Simulation summary

H_i in a-In-Ga-Zn-O (In:Ga:Zn = 1:4:1), 174-atom supercell, sample 6, EF at the CBM, referenced to ½H₂ by HISS (remark: a learned potential made the glass; not checked against measurements; includes a lasting rearrangement of the glass) → energy of formation at the most favourable site as a hydroxyl group with two neighbouring trapped electrons (charge -1) -0.83 eV
conversion of HCl + Ti(OH)₃(OSi(OH)₃) to Si(OH)₄ + TiCl(OH)₃ in water, purely implicit solvation in pure water, undissociated molecules at 1 M by DLPNO-CCSD(T)/CBS//B3LYP-D4 plus ωB97M-V/SMD solvation (remark: checked against only a few measurements) → G(products) − G(reactants) at 25 °C -31.6 kJ/mol
an isolated pair of neutral Mn and Ba atoms, lowest electronic state found, head-on collision, by centre-of-mass energy by scalar-relativistic r²SCAN (remark: not checked against measurements) → closest-approach distance at 1000 eV 0.620 angstrom, closest-approach distance at 3000 eV 0.4454 angstrom
added nitrogen atom in amorphous MoN, in one cell, at the most stable site, with nearby atoms Mo 1.99, Mo 2.12, Mo 2.18, Mo 2.21, Mo 2.26 Å away by DFT (r2SCAN) (remark: a learned potential made the glass) → QTAIM charge on N -1.39 e, N partial volume (approx.) 1.5 Å³, Δr_max over all host atoms (found for Mo) 0.29 angstrom
amorphous Ga-Zn oxide (Ga:Zn = 1:2), O atom (bonded to 1 Ga and 3 Zn at 1.85 to 2.06 Å), defect-free, quenched sample 2 by HSE06 on r²SCAN geometries (remark: such values missed their lab check; a learned potential made the glass) → C_Q(¹⁷O) -3.84 MHz
gaseous PH2(NCO), name: (isocyanato)phosphine by PBE0-D3(BJ)//ωB97X-D3(BJ) (remark: not checked against measurements) → IE_v 9.77 eV, adiabatic ionization potential 9.18 eV, AEA (anion consists of loosely bound fragments) 0.27 eV, VDE of the anion (dissociated into weakly bound fragments) 2.75 eV
the reaction CH2* → CH* + H* on Mo(321) by RPBE//rev-vdW-DF2 → forward barrier Ea,fwd, referenced to the adsorbed reactant 0.48 eV
amorphous AlOF, reaction Al(acac)* + F* + Sn(acac)2(g) → Al(acac)2* + SnF(acac)(g) at a top Al atom (originally bonded to 4 F and 2 O), restructured surface, 1.39 nm² supercell by rev-vdW-DF2//r²SCAN+rVV10 (remark: not checked against measurements; a state may be metastable; one site of one small amorphous model) → ΔE_uptake of the ligand 0.28 eV
amorphous InGaZnO4 of low density (4.75 g/cm³), O atom (bonded to 1 In, 1 Ga and 1 Zn; to 2 In, 1 Ga and 1 Zn without the defect; 1.85 Å from the defect) at interstitial H (charge +1; as a hydroxyl; nearest metals Zn at 2.4 Å, In at 2.5 Å, Zn at 2.8 Å, Zn at 2.9 Å and Ga at 3.2 Å) by DFT (r2SCAN) (remark: such values missed their lab check; a learned potential made the glass; includes a lasting rearrangement of the glass) → C_Q(¹⁷O) 3.26 MHz, asymmetry ηQ of the quadrupole coupling tensor 0.21
gaseous Ir(MeCp) by PW6B95-D3(BJ)//ωB97X-D3(BJ) (remark: strong spin-orbit coupling is left out) → ES − ET 19.5 kJ/mol
amorphous mixed oxide of indium, gallium and zinc in the atomic proportions 3:2:1, O atom (neighbours Ga at 1.84 Å (which has 4 O), Ga at 1.88 Å (4 O), Zn at 2.02 Å (5 O); H at 2.22 Å; 2.22 Å from the defect) at interstitial H (charge 0; as H on metal; nearest metals Zn at 1.7 Å, Zn at 2.3 Å, Ga at 2.9 Å, Ga at 3.2 Å and Ga at 3.3 Å) by HSE06 on r²SCAN geometries (remark: a learned potential made the glass; the structure isn't a minimum in HSE06; this form is never the stable one in HSE06) → s-like net spin within the atom's PAW radius 0.006 electrons, α minus β p-electron population in the atom's PAW sphere 0.088 electrons
SiH3 adsorbed on Ni(111) by optB88-vdW//rev-vdW-DF2 (remark: the same calculation in rev-vdW-DF2 missed its lab check) → formation energy (reference species: SiH₄(g), H₂(g)) -1.51 eV
dissociative electron attachment to gas-phase SiH₂(THF) yielding H and SiH(THF)⁻ as a loosely bound ion–neutral complex, thf: tetrahydrofuran by ωB97M-V//ωB97X-D3(BJ) (remark: not checked against measurements) → thermodynamic threshold energy at 0 K 2.81 eV
the gas-phase reaction InH2(NH2) → InH(NH2) + H by a collision-limit estimate on ωB97M-V//PBE0-D3(BJ) (remark: not checked against measurements) → log10 of an upper bound on the high-pressure rate constant in s⁻¹ at 200 °C -17.2, log10 of an upper bound on the high-pressure rate constant in s⁻¹ at 300 °C -11.2, log10 of an upper bound on the high-pressure rate constant in s⁻¹ at 400 °C -7.1
Mg-Zr co-doped h-BN-like GaN (16.7% Mg, 16.7% Zr of cation sites), constrained to be planar, zero stress, one Ga₃₂Mg₈Zr₈N₄₈ special quasirandom structure (SQS) by DFT (LDA) (remark: not checked against measurements) → unit-cell dimension a 3.407 angstrom, lattice constant c 4.554 angstrom
gaseous Ge(OEt)2, name: diethoxogermanium by binary-encounter-Bethe (BEB) theory on Hartree-Fock orbitals with an ωB97M-V threshold (remark: not checked against measurements) → σ_max (total electron-impact ionization) 16.6 Å², electron energy at the peak of the ionisation cross section 79 eV